First-principles data

DFT-PBEsol run on Al4As3Bi (space group Amm2) finished: bulk modulus = 62 GPa
HSE06+D3(BJ) run on ordered Ga0.5Al0.5Te0.125Se0.875 (space group P3m1) finished: bulk modulus = 36 GPa
PET-MAD-S 1.6+D3(BJ) (machine-learned potential) run on Al2 Cd2 S2 Se3 (space group P-3m1) finished: bulk modulus = 44 GPa
MACE-MPA-0 (machine-learned potential) run on Br6 Ca1 In1 Mg1 Na1 (space group R3) finished: bulk modulus = 22 GPa
PET-MAD-S 1.6 (machine-learned potential) run on ordered Rb0.5K0.5TlBr0.5Cl1.5 (space group Pm) finished: bulk modulus = 18 GPa
PET-OMAD-S (machine-learned potential) run on Al2 In3 N3 P2 (space group Cm) finished: bulk modulus = 109 GPa
PET-OMat-S+D3(BJ) (machine-learned potential) run on Bi1 Lu1 O4 (space group P2/c) finished: bulk modulus = 132 GPa
PET-OMat-S (machine-learned potential) run on Cr1 Mo3 Ti1 Zr1 (space group R3m) finished: bulk modulus = 185 GPa
hybrid DFT (HSE06) run on ordered Sr0.75Ca1.25NF (space group Cm) finished: bulk modulus = 61 GPa
DFT-PBEsol run on Ba1 Cu4 P2 (space group R-3m) finished: bulk modulus = 99 GPa
PET-OMAD-S (machine-learned potential) run on Cd1 Mg1 S6 Zn4 (space group P3m1) finished: bulk modulus = 69 GPa
PET-OMat-S (machine-learned potential) run on Al3 Hf3 Si2 Zn1 (space group P-62m) finished: bulk modulus = 126 GPa
DFT-PBEsol run on C1 Ga1 Ta1 Zr1 (space group P-3m1) finished: bulk modulus = 169 GPa
DFT-PBEsol run on ordered Cs0.5K1.5AuSb (space group Pm) finished: bulk modulus = 18 GPa
DFT (r2SCAN) run on Gd1 O12 Sc5 Te1 (space group P1) finished: bulk modulus = 169 GPa
hybrid DFT (HSE06) run on Ag4 Pd1 Sr1 (space group P-6m2) finished: bulk modulus = 69 GPa
PET-MAD-S 1.6 (machine-learned potential) run on ordered SnS0.125Se0.375Te0.5 (space group R-3m) finished: bulk modulus = 43 GPa
DFT-PBEsol run on CdAl2O4 (cadmium aluminate) (space group Pnma) finished: bulk modulus = 208 GPa
MACE-MPA-0 (machine-learned potential) run on LaIrNi (space group Imma) finished: bulk modulus = 136 GPa
optB88-vdW run on N2 Sr1 Ti1 (space group I-42d) finished: bulk modulus = 100 GPa
MACE-MPA-0 (machine-learned potential) run on Zr5Li (space group P4/mmm) finished: bulk modulus = 53 GPa
DFT-PBEsol run on LaIrAl6 (space group P4/mmm) finished: bulk modulus = 96 GPa
DFT (r2SCAN) run on Ta3 W5 (space group Im-3m) finished: bulk modulus = 275 GPa
hybrid DFT (HSE06) run on Au1 Ni1 Pt8 (space group P4/m) (remark: doubtful) finished: bulk modulus = 237 GPa
DFT (LDA) run on TiSiO4 (titanium orthosilicate) (space group Cmmm) finished: bulk modulus = 276 GPa
DFT-PBEsol run on Hf1 O3 Zn1 (space group R-3) finished: bulk modulus = 169 GPa
DFT-PBEsol run on B1 Ga1 P2 (space group P-4m2) finished: bulk modulus = 117 GPa
DFT-PBEsol run on MgZn3SeSTe2 (space group Pm) finished: bulk modulus = 53 GPa
DFT-PBEsol run on Ag2 Mg1 Sc3 (space group P4/mmm) finished: bulk modulus = 69 GPa
SevenNet-0 (machine-learned potential) run on Cu4 Nb1 Ru1 (space group F-43m) finished: bulk modulus = 161 GPa
DFT-PBEsol run on ordered Ba1.5Sr0.5PtI (space group Pm) finished: bulk modulus = 31 GPa
PET-OMAD-S (machine-learned potential) run on ordered W0.5Mo0.5Ru (space group P4/mmm) finished: bulk modulus = 301 GPa